Calculated properties

- Y substituting for Hf in a Mo(110)/monoclinic HfO2(010)/Mo(110) stack, distance to the outermost electrode plane 2.6 Å, interface 1, neighbours: 1 Mo, 5 O, sheet density 9.4×10¹³ cm⁻²: DFT (PBEsol) (remark: one site in one model; not checked against measurements) defect formation energy with E_F at the electrode Fermi level, relative to bulk hcp Y and hcp Hf -0.53 eV
- Y on Hf's site in a stack of amorphous HfO2 between TiN(001) electrodes with 5.2 more O per nm², 2.8 Å from the electrode's outer plane at interface 1, at a site bonded to 1 N + 7 O, 8.6×10¹³ per cm²: DFT (PBEsol) (remark: one site in one model; not checked against measurements) defect formation energy with E_F at the electrode Fermi level, relative to bulk hcp Y and hcp Hf -0.04 eV
- interstitial O in a stack of amorphous HfO2 and amorphous SiO2 between TiN(001) electrodes with 1.7 more O per nm², 10.9 Å from the electrode's outer plane at interface 2 (with the amorphous SiO2) and 0.1 Å from the boundary between the oxides, in the amorphous HfO2, 8.6×10¹³ per cm²: HSE06 hybrid DFT (remark: one site in one model; the defect moves or rebonds away from this site; includes a wider rearrangement of the stack; a lone defect's would differ; only one void was searched; not checked against measurements) E^f at E_F of the metal electrode, vs. O2 molecules -3.90 eV